{"compound": "rhombohedral Ti₃S₃Se₂Te", "space_group": "R3, #146", "system": "lattice fixed to that of Hf₃S₃Se₂Te", "method": "r²SCAN+D3(BJ)", "theoretical band gap [eV]": 0.3}
{"compound": "tetragonal NiSn₂", "space_group": "I4/mcm, #140", "method": "PBEsol+DMFT", "theoretical band gap [eV]": 0.0}
{"compound": "Nb3Mo4", "space_group": "R3m", "method": "LDA", "theoretical band gap [eV]": 0.0}
{"compound": "tetragonal BeZnS₂", "space_group": "P4̄m2, #115", "system": "+1.5% biaxial strain parallel to (001)", "method": "HSE06", "theoretical band gap [eV]": 4.2}
{"compound": "monoclinic La₄PAsSb₂", "space_group": "P2/m, #10", "system": "-1% uniaxial deformation along [001]", "method": "HISS+SOC", "theoretical band gap [eV]": 0.0}
{"compound": "CuAlSeTe", "space_group": "Cc", "method": "r²SCAN", "theoretical band gap [eV]": 1.5}
{"compound": "trigonal ZrPt₃S₈", "space_group": "P3̄m1, #164", "method": "LDA", "theoretical band gap [eV]": 0.7}
{"compound": "rhombohedral K₂ZnGeCl₆", "space_group": "R3, #146", "method": "B3LYP", "theoretical band gap [eV]": 5.2}